Simulation summary

DFT-PBEsol predicts that Sc4TiVNi6 in C2/m (remark: without LO-TO splitting) has a highest optical phonon frequency at Γ of 280 cm^-1.

DFT (LDA) gives Cs2RbSbF6 in Fm-3m (remark: without LO-TO splitting) a highest optical phonon frequency at Γ of 508 cm^-1.

SG4 predicts that BaPtIn5 in P4/mmm (remark: without LO-TO splitting) has a highest optical phonon frequency at Γ of 157 cm^-1.

DFT (LDA) predicts that B1 InSe (+1% uniaxial strain along [001]) (remark: without LO-TO splitting) has a highest optical phonon frequency at Γ of 110 cm^-1. As measured, unstrained InSe (γ (3R), R3m) has a highest zone-centre phonon of 225 cm⁻¹ (single crystal, A1 nonpolar mode, Raman scattering).

PET-OMAD-S (machine-learned potential) predicts that CaZn2Si2 in P6_3/mmc (remark: without LO-TO splitting) has a highest optical phonon frequency at Γ of 305 cm^-1.

rev-vdW-DF2 predicts that CuIn3Sb2Te2 in P-4m2 (remark: without LO-TO splitting) has a highest optical phonon frequency at Γ of 174 cm^-1.

DFT-r2SCAN predicts that KCs2P in Fm-3m (remark: without LO-TO splitting) has a highest optical phonon frequency at Γ of 121 cm^-1.

DFT-PBEsol predicts that BaLaS2F in P4/nmm (+1% biaxial strain in the (100) plane, other dimensions held) (remark: without LO-TO splitting) has a highest optical phonon frequency at Γ of 360 cm^-1.

DFT-r2SCAN predicts that Ta3Cu in P4/mmm (remark: without LO-TO splitting) has a highest optical phonon frequency at Γ of 181 cm^-1.

DFT-r2SCAN gives Au2AgZn in P4/mmm (at 4 GPa) (remark: without LO-TO splitting) a highest optical phonon frequency at Γ of 182 cm^-1.

PET-OMAD-S (machine-learned potential) gives Sn3Si5GeC3 in Cm (+3% biaxial strain in the (001) plane) (remark: without LO-TO splitting) a highest optical phonon frequency at Γ of 704 cm^-1.

DFT-PBEsol gives MgZn2S3 in P31m (remark: without LO-TO splitting) a highest optical phonon frequency at Γ of 370 cm^-1.

DFT-HSE06 gives RuIr2Cu in P4/mmm (remark: without LO-TO splitting) a highest optical phonon frequency at Γ of 250 cm^-1.

PET-OMAD-S (machine-learned potential) predicts that TaNb3SbN3 in Cm (remark: without LO-TO splitting) has a highest optical phonon frequency at Γ of 627 cm^-1.

DFT-PBEsol predicts that Na2ZnSnSTe3 in Cm (remark: without LO-TO splitting) has a highest optical phonon frequency at Γ of 297 cm^-1.

PET-OMat-S (machine-learned potential) predicts that HfPtGe2 in P4/nmm (on the lattice of HfCoGe2) (remark: without LO-TO splitting) has a highest optical phonon frequency at Γ of 232 cm^-1.

BLYP predicts that Ba2SeH2 in P-3m1 (at 8 GPa) (remark: without LO-TO splitting) has a highest optical phonon frequency at Γ of 870 cm^-1.

DFT-r2SCAN gives SrZnOTe in P6_3mc (-0.75% biaxial strain in the (10-10) plane) (remark: without LO-TO splitting) a highest optical phonon frequency at Γ of 588 cm^-1.

DFT-r2SCAN gives CaPbSO6 in P312 (remark: without LO-TO splitting) a highest optical phonon frequency at Γ of 712 cm^-1.

DFT-r2SCAN predicts that LiHgBiF6 in P3 (-0.5% uniaxial strain along [0001]) (remark: without LO-TO splitting) has a highest optical phonon frequency at Γ of 415 cm^-1.

r²SCAN+rVV10 gives ZrMoS2Te2 in P3m1 (remark: without LO-TO splitting) a highest optical phonon frequency at Γ of 375 cm^-1.

DFT (LDA) gives PbCdSn2Se4 in P2/m (remark: without LO-TO splitting) a highest optical phonon frequency at Γ of 154 cm^-1.

AM05 predicts that ordered In0.25Al0.75Bi in Cm (remark: without LO-TO splitting) has a highest optical phonon frequency at Γ of 288 cm^-1.

HISS gives stannite Cu2ZnGeS4 in I-42m (+0.8% uniaxial strain along [001]) (remark: without LO-TO splitting) a highest optical phonon frequency at Γ of 407 cm^-1.

DFT-r2SCAN predicts that Zn4InGaO7 in P63/mmc (+2% uniaxial strain along [1-100]) (remark: without LO-TO splitting) has a highest optical phonon frequency at Γ of 636 cm^-1.

DFT-PBEsol predicts that CaZn2WO6 in R3 (remark: without LO-TO splitting) has a highest optical phonon frequency at Γ of 811 cm^-1.

DFT-PBEsol gives Ni4AgSb in C2/m (remark: without LO-TO splitting) a highest optical phonon frequency at Γ of 253 cm^-1.

PET-OMat-S (machine-learned potential) predicts that Ba2Au in P-3m1 (+4.5% shear strain between [11-20] and [0001]) (remark: without LO-TO splitting) has a highest optical phonon frequency at Γ of 104 cm^-1.

r²SCAN+D3(BJ) predicts that MoSTe in Cm (+1.5% uniaxial strain along [010]) (remark: without LO-TO splitting) has a highest optical phonon frequency at Γ of 411 cm^-1.

PET-OMat-S+D3(BJ) (machine-learned potential) predicts that ordered Al0.6Ga0.2In0.2N in Imm2 (remark: without LO-TO splitting) has a highest optical phonon frequency at Γ of 736 cm^-1.

DFT-PBEsol predicts that AgPbSeF in P4/nmm (remark: without LO-TO splitting) has a highest optical phonon frequency at Γ of 247 cm^-1.

DFT-PBEsol gives TiV2Ru in F-43m (at 3 GPa) (remark: without LO-TO splitting) a highest optical phonon frequency at Γ of 295 cm^-1.